First-principles data

formula & system & theory & remark & result \\
\hline
amorphous indium gallium zinc oxide with an atomic ratio of In:Ga:Zn = 1:3:2 & O atom (bonded to 1 In and 2 Zn; 3.12 Å from the defect) at an O vacancy with one H 2.2 Å away (charge -1; as H on metal; the missing O was bonded to 3 Ga; the metals nearest to the vacant site are Ga at 1.6 Å, Ga at 1.6 Å, Ga at 2.5 Å, Ga at 3.2 Å and Ga at 3.3 Å) & DFT (r2SCAN) & not checked against measurements; a learned potential made the glass; metals trap two of the electrons, and in HSE06 such forms are almost never as stable as charge +1; without the cell's charged background, about 0.2 eV higher per unit of positive charge; with the core hole its sign may differ & O 1s binding energy shift in the initial-state approximation, relative to the O mean in the pristine film -0.56 eV; defect-induced initial-state shift in the O 1s binding energy of the same atom -0.32 eV \\
a-InGaZnO4 cooled at a rate of 3 × 10¹² K/s & O atom (bonded to 1 In and 2 Ga; 3.35 Å from the defect) at an O vacancy (charge +2; the missing O was bonded to 1 In, 1 Ga and 1 Zn; nearest metals In at 2.1 Å, Ga at 2.4 Å, Zn at 2.7 Å, Ga at 3.6 Å and Ga at 3.7 Å) & DFT (r2SCAN) & not checked against measurements; a learned potential made the glass; includes a lasting rearrangement of the glass; without the cell's charged background, about 0.2 eV higher per unit of positive charge; with the core hole its sign may differ & O 1s binding energy shift in the initial-state approximation, relative to the O mean in the pristine film 1.08 eV; defect-induced initial-state shift in the O 1s binding energy of the same atom 0.62 eV \\
amorphous In-Zn oxide (In:Zn = 2:1) & O atom (bonded to 3 In and 1 Zn; 3.46 Å from the defect) at an O vacancy (charge +2; the missing O was bonded to 1 In and 3 Zn; nearest metals Zn at 1.8 Å, Zn at 2.0 Å, In at 2.7 Å, Zn at 2.7 Å and In at 3.3 Å) & DFT (r2SCAN) & not checked against measurements; a learned potential made the glass; without the cell's charged background, about 0.2 eV higher per unit of positive charge; with the core hole its sign may differ & O 1s binding energy shift in the initial-state approximation, relative to the O mean in the pristine film 0.14 eV; defect-induced initial-state shift in the O 1s binding energy of the same atom 0.20 eV \\
amorphous Ga-Zn-O with Ga:Zn = 2:1 & O atom (bonded to 2 Ga and 1 Zn; 3.64 Å from the defect) (the lower in shift of 2 such) at interstitial H (charge -1; as H on metal; nearest metals Zn at 1.6 Å, Ga at 1.9 Å, Ga at 2.9 Å, Ga at 2.9 Å and Ga at 3.0 Å) & DFT (r2SCAN) & not checked against measurements; a learned potential made the glass; usually not the lowest form at this charge; without the cell's charged background, about 0.2 eV higher per unit of positive charge; with the core hole its sign may differ & O 1s binding energy shift in the initial-state approximation, relative to the O mean in the pristine film -0.62 eV; defect-induced initial-state shift in the O 1s binding energy of the same atom -0.05 eV \\
amorphous indium gallium zinc oxide with an atomic ratio of In:Ga:Zn = 3:2:1 & O atom (bonded to 1 In and 2 Ga; 3.83 Å from the defect) (the lower in shift of 2 such) at an O vacancy holding one H (charge +1; as H on metal; the missing O was bonded to 1 In, 1 Ga and 1 Zn; nearest metals Ga at 1.8 Å, In at 2.1 Å, Zn at 2.3 Å, Ga at 3.1 Å and In at 3.7 Å) & DFT (r2SCAN) & not checked against measurements; a learned potential made the glass; without the cell's charged background, about 0.2 eV higher per unit of positive charge; with the core hole its sign may differ & O 1s binding energy shift in the initial-state approximation, relative to the O mean in the pristine film -0.17 eV; defect-induced initial-state shift in the O 1s binding energy of the same atom 0.01 eV \\
amorphous indium gallium zinc oxide with an atomic ratio of In:Ga:Zn = 1:1:4 & O atom (bonded to 1 In, 1 Ga and 2 Zn; 3.77 Å from the defect) at interstitial H (charge -1; as a hydroxyl; nearest metals Zn at 2.5 Å, In at 2.6 Å, Zn at 2.9 Å, In at 2.9 Å and Zn at 3.4 Å) & DFT (r2SCAN) & not checked against measurements; a learned potential made the glass; metals trap two of the electrons, and in HSE06 such forms are almost never as stable as charge +1; includes a lasting rearrangement of the glass; without the cell's charged background, about 0.2 eV higher per unit of positive charge; with the core hole its sign may differ & O 1s binding energy shift in the initial-state approximation, relative to the O mean in the pristine film 0.25 eV; defect-induced initial-state shift in the O 1s binding energy of the same atom -0.05 eV \\
amorphous In-Zn-O with In:Zn = 1:5 & O atom (bonded to 4 Zn; 3.02 Å from the defect) at two interstitial H from a split H2 (charge 0; as one H on metal and a hydroxyl; the metals nearest to either H are Zn at 1.7 Å, Zn at 1.7 Å, Zn at 2.3 Å, Zn at 2.4 Å and Zn at 2.6 Å) & DFT (r2SCAN) & not checked against measurements; a learned potential made the glass; with the core hole its sign may differ & O 1s binding energy shift in the initial-state approximation, relative to the O mean in the pristine film 0.23 eV; defect-induced initial-state shift in the O 1s binding energy of the same atom 0.01 eV \\
amorphous indium gallium zinc oxide with an atomic ratio of In:Ga:Zn = 1:1:2 & O atom (bonded to 1 In, 1 Ga and 2 Zn; 3.09 Å from the defect) at an O vacancy (charge 0; the missing O was bonded to 2 In and 2 Zn; nearest metals Zn at 1.6 Å, In at 1.9 Å, In at 2.4 Å, Zn at 2.6 Å and Ga at 3.3 Å) & DFT (r2SCAN) & not checked against measurements; a learned potential made the glass; with the core hole its sign may differ & O 1s binding energy shift in the initial-state approximation, relative to the O mean in the pristine film 0.45 eV; defect-induced initial-state shift in the O 1s binding energy of the same atom 0.15 eV \\
amorphous Ga-Zn-O with Ga:Zn = 1:1 & O atom (bonded to 2 Ga and 1 Zn; 2.79 Å from the defect) at an O vacancy holding one H (charge +1; as H on metal; the missing O was bonded to 2 Ga and 1 Zn; nearest metals Ga at 1.8 Å, Ga at 2.7 Å, Zn at 3.0 Å, Zn at 3.5 Å and Ga at 3.6 Å) & DFT (r2SCAN) & not checked against measurements; a learned potential made the glass; without the cell's charged background, about 0.2 eV higher per unit of positive charge; with the core hole its sign may differ & O 1s binding energy shift in the initial-state approximation, relative to the O mean in the pristine film 0.45 eV; defect-induced initial-state shift in the O 1s binding energy of the same atom 0.36 eV \\
amorphous Ga-Zn-O with Ga:Zn = 1:2 & O atom (bonded to 1 Ga and 3 Zn; 2.91 Å from the defect) at interstitial H (charge -1; as a hydroxyl; nearest metals Zn at 2.2 Å, Zn at 2.4 Å, Zn at 2.5 Å, Zn at 2.6 Å and Zn at 2.7 Å) & DFT (r2SCAN) & not checked against measurements; a learned potential made the glass; metals trap two of the electrons, and in HSE06 such forms are almost never as stable as charge +1; includes a lasting rearrangement of the glass; without the cell's charged background, about 0.2 eV higher per unit of positive charge; with the core hole its sign may differ & O 1s binding energy shift in the initial-state approximation, relative to the O mean in the pristine film 0.29 eV; defect-induced initial-state shift in the O 1s binding energy of the same atom -0.04 eV \\
amorphous indium gallium zinc oxide with an atomic ratio of In:Ga:Zn = 1:4:1 & O atom (bonded to 2 In, 1 Ga and 1 Zn; 3.78 Å from the defect) at an O vacancy holding one H (charge +1; as H on metal; the missing O was bonded to 2 Ga; nearest metals Ga at 1.8 Å, Ga at 2.4 Å, Zn at 2.7 Å, Ga at 2.9 Å and Zn at 3.0 Å) & DFT (r2SCAN) & not checked against measurements; a learned potential made the glass; without the cell's charged background, about 0.2 eV higher per unit of positive charge; with the core hole its sign may differ & O 1s binding energy shift in the initial-state approximation, relative to the O mean in the pristine film 0.60 eV; defect-induced initial-state shift in the O 1s binding energy of the same atom 0.08 eV \\
amorphous In-Ga-O with In:Ga = 1:2 & O atom (bonded to 1 In and 2 Ga; to 1 In and 3 Ga without the defect; 1.79 Å from the defect) at an O vacancy (charge +2; the missing O was bonded to 3 Ga; nearest metals Ga at 1.8 Å, Ga at 2.1 Å, Ga at 2.8 Å, In at 3.1 Å and Ga at 3.5 Å) & DFT (r2SCAN) & not checked against measurements; a learned potential made the glass; without the cell's charged background, about 0.2 eV higher per unit of positive charge; with the core hole its sign may differ & O 1s binding energy shift in the initial-state approximation, relative to the O mean in the pristine film 0.30 eV; defect-induced initial-state shift in the O 1s binding energy of the same atom 0.13 eV \\
amorphous In-Ga-O with In:Ga = 2:1 & O atom (neighbours Ga at 1.86 Å (which has 4 O), In at 2.17 Å (5 O), In at 2.22 Å (7 O), In at 2.41 Å (7 O)), pristine, quenched model 4 & DFT (r2SCAN) & not checked against measurements; a learned potential made the glass & O 1s binding energy shift in the initial-state approximation, relative to the O mean in the pristine film -0.12 eV \\
amorphous indium gallium zinc oxide with an atomic ratio of In:Ga:Zn = 2:1:1 & O atom (bonded to 3 In; 2.93 Å from the defect) at an O vacancy with one H 2.6 Å away (charge -1; as H on metal; the missing O was bonded to 3 In; the metals nearest to the vacant site are In at 1.7 Å, In at 1.8 Å, In at 2.3 Å, In at 3.1 Å and Ga at 3.4 Å) & DFT (r2SCAN) & not checked against measurements; a learned potential made the glass; it may ionize in a larger cell; metals trap two of the electrons, and in HSE06 such forms are almost never as stable as charge +1; without the cell's charged background, about 0.2 eV higher per unit of positive charge; with the core hole its sign may differ & O 1s binding energy shift in the initial-state approximation, relative to the O mean in the pristine film 0.25 eV; defect-induced initial-state shift in the O 1s binding energy of the same atom 0.17 eV \\
amorphous In-Zn oxide (In:Zn = 1:2) & O atom (bonded to 1 In and 3 Zn; to 1 In and 2 Zn without the defect; 2.84 Å from the defect) at an O vacancy holding two H (charge 0; as two H on metals; the missing O was bonded to 2 In and 1 Zn; nearest metals Zn at 1.8 Å, In at 1.9 Å, In at 2.4 Å, In at 3.1 Å and Zn at 3.6 Å) & DFT (r2SCAN) & not checked against measurements; a learned potential made the glass; with the core hole its sign may differ & O 1s binding energy shift in the initial-state approximation, relative to the O mean in the pristine film -0.39 eV; defect-induced initial-state shift in the O 1s binding energy of the same atom -0.03 eV \\
amorphous indium gallium zinc oxide with an atomic ratio of In:Ga:Zn = 2:3:1 & O atom (bonded to 2 In and 1 Ga; 3.18 Å from the defect) at an O vacancy with one H 2.0 Å away (charge -1; as H on metal; the missing O was bonded to 1 In and 2 Ga; the metals nearest to the vacant site are In at 1.5 Å, Ga at 2.0 Å, Ga at 2.6 Å, Zn at 3.3 Å and Ga at 3.4 Å) & DFT (r2SCAN) & not checked against measurements; a learned potential made the glass; it may ionize in a larger cell; metals trap two of the electrons, and in HSE06 such forms are almost never as stable as charge +1; without the cell's charged background, about 0.2 eV higher per unit of positive charge; with the core hole its sign may differ & O 1s binding energy shift in the initial-state approximation, relative to the O mean in the pristine film -0.14 eV; defect-induced initial-state shift in the O 1s binding energy of the same atom -0.14 eV \\
amorphous indium gallium zinc oxide with an atomic ratio of In:Ga:Zn = 10:1:1 & O atom (bonded to 2 In and 1 Zn; to 3 In and 1 Zn without the defect; 3.06 Å from the defect) at an O vacancy with one H 2.5 Å away (charge -1; as H on metal; the missing O was bonded to 3 In and 1 Ga; the metals nearest to the vacant site are Ga at 1.6 Å, In at 2.1 Å, In at 2.2 Å, In at 2.4 Å and In at 3.6 Å) & DFT (r2SCAN) & not checked against measurements; a learned potential made the glass; the structure isn't a minimum in HSE06; metals trap two of the electrons, and in HSE06 such forms are almost never as stable as charge +1; without the cell's charged background, about 0.2 eV higher per unit of positive charge; with the core hole its sign may differ & O 1s binding energy shift in the initial-state approximation, relative to the O mean in the pristine film -0.59 eV; defect-induced initial-state shift in the O 1s binding energy of the same atom -0.19 eV \\
amorphous Ga-Zn oxide (Ga:Zn = 5:1) & O atom (bonded to 2 Ga and 1 Zn; 3.84 Å from the defect) (the lower in shift of 2 such) at interstitial H (charge +1; as a hydroxyl; nearest metals Ga at 2.4 Å, Ga at 2.5 Å, Ga at 2.9 Å, Ga at 3.0 Å and Ga at 3.0 Å) & DFT (r2SCAN) & not checked against measurements; a learned potential made the glass; without the cell's charged background, about 0.2 eV higher per unit of positive charge; with the core hole its sign may differ & O 1s binding energy shift in the initial-state approximation, relative to the O mean in the pristine film -0.42 eV; defect-induced initial-state shift in the O 1s binding energy of the same atom -0.46 eV \\
Ga2O3 in the amorphous state & O atom (bonded to 3 Ga; 2.73 Å from the defect) at an O vacancy (charge 0; the missing O was bonded to 3 Ga; nearest metals Ga at 1.6 Å, Ga at 1.7 Å, Ga at 1.8 Å, Ga at 3.2 Å and Ga at 3.4 Å) & DFT (r2SCAN) & not checked against measurements; a learned potential made the glass; with the core hole its sign may differ & O 1s binding energy shift in the initial-state approximation, relative to the O mean in the pristine film 0.33 eV; defect-induced initial-state shift in the O 1s binding energy of the same atom -0.07 eV \\
amorphous In-Ga oxide (In:Ga = 1:5) & O atom (bonded to 3 In and 1 Ga; 3.10 Å from the defect) at interstitial H (charge +1; as a hydroxyl; nearest metals Ga at 2.3 Å, In at 2.4 Å, Ga at 2.5 Å, In at 2.7 Å and Ga at 2.8 Å) & DFT (r2SCAN) & not checked against measurements; a learned potential made the glass; without the cell's charged background, about 0.2 eV higher per unit of positive charge; with the core hole its sign may differ & O 1s binding energy shift in the initial-state approximation, relative to the O mean in the pristine film 1.02 eV; defect-induced initial-state shift in the O 1s binding energy of the same atom 0.09 eV \\
amorphous In-Ga-Zn oxide (In:Ga:Zn = 2:1:3) & O atom (bonded to 1 Ga and 3 Zn; 3.04 Å from the defect) at an O vacancy (charge 0; the missing O was bonded to 1 In and 2 Zn; nearest metals Zn at 1.2 Å, In at 1.8 Å, Zn at 2.5 Å, Zn at 3.3 Å and Zn at 3.3 Å) & DFT (r2SCAN) & not checked against measurements; a learned potential made the glass; with the core hole its sign may differ & O 1s binding energy shift in the initial-state approximation, relative to the O mean in the pristine film 0.70 eV; defect-induced initial-state shift in the O 1s binding energy of the same atom 0.19 eV \\
amorphous In-Ga-O with In:Ga = 3:1 & O atom (bonded to 4 In; 3.64 Å from the defect) at an O vacancy with one H 2.3 Å away (charge -1; as H on metal; the missing O was bonded to 4 In; the metals nearest to the vacant site are Ga at 1.6 Å, In at 2.2 Å, In at 2.3 Å, In at 2.6 Å and In at 3.7 Å) & DFT (r2SCAN) & not checked against measurements; a learned potential made the glass; it may ionize in a larger cell; metals trap two of the electrons, and in HSE06 such forms are almost never as stable as charge +1; without the cell's charged background, about 0.2 eV higher per unit of positive charge; with the core hole its sign may differ & O 1s binding energy shift in the initial-state approximation, relative to the O mean in the pristine film 0.21 eV; defect-induced initial-state shift in the O 1s binding energy of the same atom -0.20 eV \\
amorphous indium gallium zinc oxide with an atomic ratio of In:Ga:Zn = 4:1:1 & O atom (bonded to 3 In and 1 Ga; 2.27 Å from the defect) at an O vacancy (charge +2; the missing O was bonded to 2 In and 1 Ga; nearest metals In at 2.0 Å, Ga at 2.1 Å, In at 2.7 Å, Zn at 3.1 Å and Ga at 3.1 Å) & DFT (r2SCAN) & not checked against measurements; a learned potential made the glass; without the cell's charged background, about 0.2 eV higher per unit of positive charge; with the core hole its sign may differ & O 1s binding energy shift in the initial-state approximation, relative to the O mean in the pristine film 0.43 eV; defect-induced initial-state shift in the O 1s binding energy of the same atom 0.33 eV \\
amorphous indium gallium zinc oxide with an atomic ratio of In:Ga:Zn = 5:1:6 & O atom (bonded to 2 In and 1 Zn; 2.85 Å from the defect) at interstitial H (charge -1; as H on metal; nearest metals Zn at 1.6 Å, In at 2.0 Å, In at 3.3 Å, In at 3.3 Å and Zn at 3.4 Å) & DFT (r2SCAN) & not checked against measurements; a learned potential made the glass; usually not the lowest form at this charge; without the cell's charged background, about 0.2 eV higher per unit of positive charge; with the core hole its sign may differ & O 1s binding energy shift in the initial-state approximation, relative to the O mean in the pristine film -0.55 eV; defect-induced initial-state shift in the O 1s binding energy of the same atom -0.13 eV \\
amorphous Ga-Zn-O with Ga:Zn = 1:5 & O atom (bonded to 1 Ga and 3 Zn; 2.86 Å from the defect) at interstitial H (charge -1; as H on metal; nearest metals Zn at 1.8 Å, Zn at 1.8 Å, Zn at 2.6 Å, Zn at 2.8 Å and Zn at 2.8 Å) & DFT (r2SCAN) & not checked against measurements; a learned potential made the glass; usually not the lowest form at this charge; without the cell's charged background, about 0.2 eV higher per unit of positive charge; with the core hole its sign may differ & O 1s binding energy shift in the initial-state approximation, relative to the O mean in the pristine film -0.09 eV; defect-induced initial-state shift in the O 1s binding energy of the same atom -0.26 eV \\
amorphous In-Ga-O with In:Ga = 1:1 & O atom (bonded to 1 In and 3 Ga; 3.27 Å from the defect) at an O vacancy with one H 3.4 Å away (charge -1; as H on metal; the missing O was bonded to 3 In and 1 Ga; the metals nearest to the vacant site are In at 1.5 Å, In at 2.0 Å, Ga at 2.2 Å, In at 3.3 Å and Ga at 3.6 Å) & DFT (r2SCAN) & not checked against measurements; a learned potential made the glass; metals trap two of the electrons, and in HSE06 such forms are almost never as stable as charge +1; without the cell's charged background, about 0.2 eV higher per unit of positive charge; with the core hole its sign may differ & O 1s binding energy shift in the initial-state approximation, relative to the O mean in the pristine film -0.20 eV; defect-induced initial-state shift in the O 1s binding energy of the same atom 0.04 eV \\
amorphous In-Ga-Zn oxide (In:Ga:Zn = 2:1:2) & O atom (bonded to 2 In and 2 Zn; 3.37 Å from the defect) at an O vacancy holding one H (charge -1; as H on metal; the missing O was bonded to 3 In and 1 Zn; nearest metals In at 1.8 Å, In at 2.2 Å, Zn at 2.2 Å, In at 2.3 Å and Zn at 3.7 Å) & DFT (r2SCAN) & not checked against measurements; a learned potential made the glass; it may ionize in a larger cell; metals trap two of the electrons, and in HSE06 such forms are almost never as stable as charge +1; without the cell's charged background, about 0.2 eV higher per unit of positive charge; with the core hole its sign may differ & O 1s binding energy shift in the initial-state approximation, relative to the O mean in the pristine film 0.01 eV; defect-induced initial-state shift in the O 1s binding energy of the same atom -0.22 eV \\
amorphous In-Zn-O with In:Zn = 5:1 & O atom (bonded to 3 In and 1 Zn; 3.33 Å from the defect) at an O vacancy (charge +2; the missing O was bonded to 3 In; nearest metals In at 2.5 Å, In at 2.6 Å, In at 2.6 Å, In at 3.4 Å and In at 3.4 Å) & DFT (r2SCAN) & not checked against measurements; a learned potential made the glass; without the cell's charged background, about 0.2 eV higher per unit of positive charge; with the core hole its sign may differ & O 1s binding energy shift in the initial-state approximation, relative to the O mean in the pristine film 0.28 eV; defect-induced initial-state shift in the O 1s binding energy of the same atom 0.14 eV \\
amorphous In2O3 & O atom (bonded to 4 In; 1.97 Å from the defect) at interstitial H (charge -1; as a hydroxyl; nearest metals In at 2.6 Å, In at 2.7 Å, In at 2.7 Å, In at 2.7 Å and In at 2.9 Å) & DFT (r2SCAN) & not checked against measurements; a learned potential made the glass; it may ionize in a larger cell; metals trap two of the electrons, and in HSE06 such forms are almost never as stable as charge +1; without the cell's charged background, about 0.2 eV higher per unit of positive charge; with the core hole its sign may differ & O 1s binding energy shift in the initial-state approximation, relative to the O mean in the pristine film 0.14 eV; defect-induced initial-state shift in the O 1s binding energy of the same atom 0.06 eV \\
amorphous In-Ga-Zn oxide (In:Ga:Zn = 5:1:3) & O atom (bonded to 2 In and 2 Zn; 3.24 Å from the defect) at an O vacancy holding one H (charge +1; as H on metal; the missing O was bonded to 1 In, 1 Ga and 1 Zn; nearest metals Ga at 1.7 Å, Zn at 1.8 Å, In at 2.3 Å, Zn at 3.4 Å and In at 3.5 Å) & DFT (r2SCAN) & not checked against measurements; a learned potential made the glass; without the cell's charged background, about 0.2 eV higher per unit of positive charge; with the core hole its sign may differ & O 1s binding energy shift in the initial-state approximation, relative to the O mean in the pristine film -0.31 eV; defect-induced initial-state shift in the O 1s binding energy of the same atom 0.01 eV \\
amorphous indium gallium zinc oxide with an atomic ratio of In:Ga:Zn = 3:1:2 & O atom (bonded to 2 In, 1 Ga and 1 Zn; 2.71 Å from the defect) at interstitial H (charge +1; as a hydroxyl; nearest metals Zn at 2.4 Å, In at 2.5 Å, Zn at 2.7 Å, In at 2.8 Å and Ga at 2.8 Å) & DFT (r2SCAN) & not checked against measurements; a learned potential made the glass; without the cell's charged background, about 0.2 eV higher per unit of positive charge; with the core hole its sign may differ & O 1s binding energy shift in the initial-state approximation, relative to the O mean in the pristine film -0.07 eV; defect-induced initial-state shift in the O 1s binding energy of the same atom 0.10 eV \\
amorphous indium gallium zinc oxide with an atomic ratio of In:Ga:Zn = 1:3:6 & O atom (bonded to 1 In, 1 Ga and 2 Zn; 3.31 Å from the defect) at an O vacancy holding one H (charge -1; as H on metal; the missing O was bonded to 1 In, 1 Ga and 2 Zn; nearest metals Zn at 1.5 Å, Ga at 1.7 Å, Zn at 2.0 Å, In at 2.6 Å and Ga at 3.5 Å) & DFT (r2SCAN) & not checked against measurements; a learned potential made the glass; metals trap two of the electrons, and in HSE06 such forms are almost never as stable as charge +1; without the cell's charged background, about 0.2 eV higher per unit of positive charge; with the core hole its sign may differ & O 1s binding energy shift in the initial-state approximation, relative to the O mean in the pristine film 0.42 eV; defect-induced initial-state shift in the O 1s binding energy of the same atom -0.10 eV \\